CuLaSb (space group P$\bar{6}$m2); PBEsol; bulk modulus 82 GPa
CuBS2 (space group I-42d), +1.5% biaxial strain in the (100) plane; PBEsol; static permittivity 9.9
ZrGeO4 (space group I41/amd); r²SCAN+D3(BJ); mean electronic relative permittivity 4.157; long-wavelength refractive index (mean over directions) 2.039; birefringence (extraordinary less ordinary index) 0.089
Ca$_{2}$HgRh$_{2}$ (space group Immm); HISS; calculated band gap 0.00 eV
InGaSb2 (space group Pmm2); HSE06; density of states within about 0.2 eV of the Fermi level 0.337 states/eV per atom
Rh$_{4}$TiZn$_{3}$ (space group P4/mmm); vdW-DF (remark: doubtful: it includes the strain energy of another functional's geometry); energy of formation -0.62 eV per atom
Mo$_{4}$SSe$_{6}$Te (space group Cm); BEEF-vdW; volume 22.5 Å³ per atom
Fr$_{2}$Se$_{3}$ (space group Cmc2$_{1}$); rMS-RPBEl; volume 47.8 Å³ per atom
IrLaPt (space group Imma), on the lattice of LaIrNi; HSE06; calculated band gap 0.00 eV
Al$_{6}$AsP$_{5}$ (space group P$\bar{4}$m2), +0.8% uniaxial strain along [001]; PET-MAD-S 1.6 (machine-learned potential); mean lattice thermal conductivity at 300 K 55.79 W/(m K); lattice thermal conductivity across the c axis at 300 K 65.43 W/(m K); lattice thermal conductivity along the c axis at 300 K 36.51 W/(m K); mean lattice thermal conductivity at 300 K with a single isotope of each element 55.79 W/(m K)
NSc$_{2}$ (space group P6$_{3}$mc); r²SCAN; resistivity at 300 K 40.4 μΩ cm
Ta3Mo4 (space group R-3m); PBEsol; resistivity at 300 K 4.7 μΩ cm
CAl4Cl6O (space group R3m); r²SCAN+D3(BJ) (remark: doubtful); hole mass (harmonic mean over directions) 1.517 m_e
Al$_{2}$As$_{3}$Ga (space group P3m1); LDA; volume 22.4 Å³ per atom
MgZn2Sn2Se5 (space group R3m); optB86b-vdW; density of states within about 0.2 eV of the Fermi level 0.100 states/eV per atom
SnS2 (space group Fd-3m), -3.6% uniaxial strain along [001]; CHGNet 0.3.0 (machine-learned potential); volume 24.7 Å³ per atom